Co1 Na1 O2 (Pmmn) by SCAN => magnetization M 0.5 μB/atom